Calculated properties

[MS-PBEl] LiMgPdSn-type MnCoNiAl: volume = 11.8 Å³ per atom
[DFT (LDA)] Na2CdSiS3Te (space group Cm): hole mass (harmonic mean over directions) = 0.970 m_e